Crystal  Symmetry  Functional  E_form [eV per atom]
AlCaIn  I4/mmm  r2SCAN  -0.34